Computed values

SiHCl3 on clean Ge(100)-p(2×2) with buckled dimers (coverage 0.78 per nm², intact) was studied in r²SCAN+rVV10 (remark: at best metastable, as a reacted form is lower in r2SCAN+rVV10), where its shortest nonbonded Cl···Ge distance between adsorbate Cl and surface Ge equals 2.93 Å, its largest adsorption-induced change in Si-Cl bond length equals 0.036 Å and its largest adsorption-induced change in Si-H bond length equals 0.001 Å.